Calculated properties

## BaAg5In2 (Immm)
r2SCAN results
unscreened intraband plasma energy: 5.02 eV
minimum unscreened ħω_p over polarizations: 4.37 eV
lowest volume plasmon energy Ep: 8.00 eV
LSPR quality factor −ε′/ε″ (λ = 633 nm): 1.4
solar absorptance of an opaque sample: 27 %
visible transmittance T_vis at a film thickness of 10 nm: 36 %

## Cl8KNpSr2 (P2/m, no. 10)
r²SCAN+U results
depth of the opposite-spin VBM below the overall VBM: 1.85 eV
energy separation between the spin-up and spin-down conduction band minima: 0.79 eV

## Er3Ge13Ir4 (Pm-3n, no. 223)
r2SCAN results
Ge 4p electron count per atom (filled states): 2.6
centroid of the occupied Ge 4p PDOS (EF = 0): -3.84 eV

## kalsilite (AlKO4Si) (P6_3, no. 173)
r²SCAN shifted to the HSE06 gap results
n(0): 1.52
high-frequency dielectric constant: 2.31
index of refraction n for 589 nm light: 1.53
Δn (long-wavelength limit): 0.004
birefringence (λ = 589 nm): 0.004
Abbe value: 79
experiment: refractive index 1.54 (kalsilite, at 589 nm, single listed value), size of the birefringence 0.005 (kalsilite, at 589 nm)